First-principles data

A Ni-on-Cu substitution (Ni_Cu) in Sc2Cu2In in P4/mbm, tetragonal (1 out of 12) was studied in MS-PBEl, where its density of states N(E) averaged over approximately EF ± 0.4 eV equals 0.639 states/eV per atom.

Within DFT-HSE06, a Ni-on-Zn substitution (Ni_Zn) in TaZn2Al5 in C2/m, monoclinic (25% Ni doping) is found to have a density of states N(E) averaged over approximately EF ± 0.4 eV of 0.264 states/eV per atom.

A sheet of ordered NbPtSe0.5S1.5Te2 was studied in DFT (LDA), where its density of states N(E) averaged over approximately EF ± 0.4 eV equals 0.485 states/eV per atom and its alloy formation energy referenced to the corresponding NbPtSe2Te2 and NbPtS2Te2 sheets equals 1.408 meV per atom.

An Au-on-Si substitution (Au_Si) in L21 MnCo2Si (25% Au doping) was studied in DFT (LDA), where its density of states N(E) averaged over approximately EF ± 0.4 eV equals 0.704 states/eV per atom, its spin polarization P close to the Fermi level equals 30.54 %, its total magnetic moment per cell equals 17.52 Bohr magnetons and its maximum atom-resolved spin moment equals 2.839 Bohr magnetons.